Simulation summary

orthorhombic Nb6Mo5Pt (Immm) was studied in r2SCAN, where its real permittivity ε′ at 633 nm equals -11 and its Im(ε) at 633 nm equals 33.
hexagonal Zr9Ta4Pt (P6_3/mmc) was studied in r2SCAN, where its average Bader volume per Zr atom equals 19.6 Å^3, its average Bader volume per Ta atom equals 24.7 Å^3 and its average Bader volume per Pt atom equals 29.4 Å^3.
triclinic C12H10CuN4O11 (P-1) was studied in r2SCAN+rVV10, where its zz component of the Cu electric-field-gradient tensor in its principal axis system equals -11.1 ×10²¹ V/m², its electric field gradient asymmetry η at the copper nucleus equals 0.05, its absolute value of the nuclear quadrupole coupling constant of copper equals 59.2 MHz and its maximum copper nuclear quadrupole resonance (NQR) frequency equals 29.6 MHz.
Within r2SCAN, hexagonal IrZn2Ga (P6_3/mmc) is found to have a 400–700 nm absorption cross section per volume of a sphere in water in the small-particle limit of 17 μm²/μm³ and a 700–1350 nm absorption cross section per volume of a sphere in water in the small-particle limit of 9.7 μm²/μm³.